According to PBEsol, a thin (101)-oriented layer of Sr₂BiF₂ (ca. 8 Å thick, in the ordered crystal's own setting, outermost F sites occupied by H) (remark: doubtful) has a vacuum work function of 2.25 eV.

According to MACE-MPA-0 (machine-learned potential), LaAu₂In (P6₃/mmc, No. 194) has a lowest zone-center optical phonon frequency (negative if imaginary) of 36.82 cm^-1.

At the r2SCAN level, Fe substituting for Nb in Cs₂NbBr₂I₄ (I4/mmm, No. 139) (sublattice concentration 1/4) shows a lattice parameter a of 8.268 angstrom, a c lattice constant of 11.05 angstrom, an avg. dopant–NN distance (6 neighbors) of 2.738 angstrom and a relative change in mean atomic volume of 0.575 %.

At the PBEsol level, RuCo₆Zn (P4/mmm, No. 123) shows a lattice parameter a of 3.527 angstrom, a c lattice constant of 6.983 angstrom, a density ρ of 9.941 g/cc, an average nearest-neighbor distance ⟨dNN⟩ of 2.474 angstrom and a mean interatomic distance between cobalt and its 12 nearest neighbouring atoms of 2.486 angstrom.

At the HSE06 level, a neutral Ga-on-Pd antisite in CaPtPdGa2 (P4/nmm) (30-atom cell) shows a N(E) within ~0.4 eV of EF of 0.395 states/eV per atom.

According to PBEsol, In substituting for Ga in MgAu₂Ga (P6₃/mmc, No. 194) (sublattice concentration 1/8) has a ΔE_sub of 0.27 eV.

According to HSE12, Ga substituting for Zn in AgZn₂MnS₄ (I4̄2m, No. 121) (sublattice concentration 1/8) has a N(E) within ~0.4 eV of EF of 0.187 states/eV per atom, a spin polarization P close to the Fermi level of 95.29 %, a net magnetic moment of the simulation cell (spin only) of 17 Bohr magnetons and a maximum site-projected spin moment of 4.378 Bohr magnetons.

At the PBEsol level, Y substituting for La in La₂Pt₆PdB (R3̄m, No. 166) (sublattice concentration 1/8) shows a N(E) within ~0.4 eV of EF of 0.526 states/eV per atom.

At the PBEsol+D3(BJ) level, CuH3NCl (I213) shows a computed largest energy gap near the Fermi level of 2.150 eV and a computed gap between the highest occupied and lowest unoccupied levels of 2.150 eV.

According to r2SCAN, the (110) surface of Rh2In5 (C2/m) (11.1 Å film) has a vacuum work function of 4.22 eV.

According to PBEsol+DMFT, TiBi₂ (I4/mcm, No. 140) has a largest persistent d-electron local moment in the paramagnet of 0.153 Bohr magnetons, an instantaneous d-shell moment (maximum over sites) of 1.677 Bohr magnetons and a mass enhancement m*/m of 1.164.

At the PET-OMAD-S (machine-learned potential) level, Mg₆Ga₂N(1 1 1) (Fm3̄m, No. 225) (d_slab = 14.9 Å) shows a surface energy γ of 0.68 J m-2.

At the AM05 level, scheelite-type LuVO₄(1 0 1) (d_slab = 9.0 Å) shows a conduction band minimum below the vacuum level of 2.85 eV.

According to LDA, TiV₂Mo(1 1 0) (Fm3̄m, No. 225) (d_slab = 8.6 Å) (remark: doubtful: it includes the strain energy of another functional's geometry) has a surface energy γ of 2.65 J m-2.

At the r2SCAN level, HfRuGe (Cc, No. 9) shows a N(E) within ~0.4 eV of EF of 0.345 states/eV per atom.

According to r2SCAN+SOC, a neutral Ga vacancy defect in ordered Ga₀.₂₅Al₀.₇₅P₀.₂₅Sb₀.₇₅ (R3m, No. 160) (supercell of 32 atoms) has a N(E) within ~0.4 eV of EF of 0.268 states/eV per atom.